First-principles data

| Crystal | Symmetry | Case | Theory | Remark | Result |
|---|---|---|---|---|---|
| Al2SSe2 | Imm2 | neutral S interstitial, 45-atom cell | PBEsol | - | calculated largest spacing between adjacent energy levels near the Fermi level 2.031 eV; calculated highest occupied to lowest unoccupied eigenvalue gap 2.031 eV |
| stannite Cu2ZnGeS4 | I-42m | Pb substituting for Ge, 1 in 4 | r²SCAN | - | substitutional energy 0.96 eV |
| MgSnZn2O4 | Cm | (010) surface, 8.4 Å film | HSE12 | - | CBM depth below vacuum 2.53 eV |
| MgAg2SiSSe3 | Cm | chlorine dopant on a selenium site (ClSe) (site 1 of 2), 1 of 12 replaced | r²SCAN+D3(BJ)-ATM | - | net μ_spin per cell 1 Bohr magnetons; largest local spin magnetic moment μ_spin 0.258 Bohr magnetons |
| CaAuIn | Pnma | lead dopant on an indium site (PbIn), Pb doping level: 12.5% | r²SCAN | - | average DOS within approximately ±0.4 eV of the Fermi level 0.437 states/eV per atom |
| Mo3Pt2Cu3 | P-4m2 | iridium dopant on a platinum site (IrPt) (next to 8 Cu and 4 Mo), 1 of 8 replaced | r²SCAN | - | average DOS within approximately ±0.4 eV of the Fermi level 0.610 states/eV per atom |
| AlB2-type YB2 | - | (10-11) facet, 15.9 Å thick | HSE12 | doubtful: it includes the strain energy of another functional's geometry | surface formation energy 1.90 J/m2 |
| Ca4RhAu3 | R-3m | (10-10) facet, 7.2 Å thick | N12 | doubtful: it includes the strain energy of another functional's geometry | surface formation energy 0.81 J/m2 |
| MnFe6Ga | P-6m2 | aluminum dopant on an iron site (AlFe) (site 2 of 2), 1 of 18 replaced | PBEsol | doubtful | average DOS within approximately ±0.4 eV of the Fermi level 1.012 states/eV per atom; spin polarization P close to the Fermi level -6.77 %; net μ_spin per cell 15.52 Bohr magnetons; largest local spin magnetic moment μ_spin 2.489 Bohr magnetons |
| Ag5AuCu10 | Immm | - | GAM | - | calculated energy gap 0.00 eV |
| V3Mo | Cmcm | - | r²SCAN+D3(BJ) | - | average volume per atom 13.5 Å3/atom |
| Sb2OSSe | C2/m | - | r²SCAN+D3(BJ)-ATM | - | E_f -0.70 eV atom⁻¹ |